According to HISS, Ge_3≡Ge• plus F near the Ge(001) interface with nitrided GeO₂ (0.9 Å from interface 2 on the Ge side) (remark: one site in one model; one charge is only metastable; a lower structure may be missing; the defect moves or rebonds away from this site; the same calculation in HSE06 missed its lab check) has a transition level above valence band of Ge (0/-1) of 3.46 eV.
According to HSE06, an O vacancy with added 2 H near the interface of Al2O3 on Ge(001) (0.4 Å into the amorphous Al2O3 from interface 1, the upper (001) face of Ge against Al2O3) (remark: one site in one model; one charge is only metastable; the passivant doesn't stay bonded at the defect; this method missed its lab check) has a transition level above valence band of Ge (0/-1) of 2.17 eV and a transition level above valence band of Ge (0/-2) of 1.51 eV.